We ran r²SCAN+rVV10 on the etch step *PH + HF(g) → F (on 1 In) + *PH-H (HF splitting its H-F bond; once the site has reacted with 1 HF) on clean InP(110) surface (1.47 nm² cell) (remark: the saddle covers only a later part of the step; charges from the smooth valence density) and found that its total Bader charge of the atoms that came from the gas (at the transition state) is -0.36 e.

When the reaction Ti(OiPr)4 → Ti(OiPr)3* + OiPr* (dissociative adsorption) on bare ZrO₂(1̄11) in the monoclinic phase (1.33 nm² cell) is calculated with r²SCAN+rVV10 (remark: the saddle covers only a later part of the step; charges from the smooth valence density), the total Bader charge of the atoms that came from the gas (at the transition state) is -0.15 e.

We ran r²SCAN+rVV10 on the etch step CH2F2(g) → CH2F (on 1 O) + F (on 2 Ga), with the surface's O-Ga formed (CH2F2 breaking its C-F bond) on pristine β-Ga₂O₃(010) (1.37 nm² cell) (remark: the surface is metastable, as it has a lower form; charges from the smooth valence density) and found that its total Bader charge of the atoms that came from the gas (at the transition state) is -0.06 e and its total Bader charge of the atoms that came from the gas (with the products adsorbed) is -0.17 e.

When the etch step *AlCl2 + HCl(g) → *AlCl2-Cl + H (on 1 Cl) (HCl splitting its H-Cl bond; once the site has reacted with 2 HCl) on clean α-Al₂O₃(11̄02) surface (1.22 nm² cell) is calculated with r²SCAN+rVV10 (remark: charges from the smooth valence density), the total Bader charge of the atoms that came from the gas (at the transition state) is -0.14 e.

We ran r²SCAN+rVV10 on the etch step (*O)3SiF + H2O(g) → (*O)2SiF(OH) + *OH (H2O breaking the Si-O back bond) on α-quartz SiO₂(101̄0) with a vicinal silanol density of 7.6 nm⁻² (1.31 nm² cell) (remark: charges from the smooth valence density) and found that its total Bader charge of the atoms that came from the gas (at the transition state) is -0.08 e and its total Bader charge of the atoms that came from the gas (with the products adsorbed) is -0.10 e.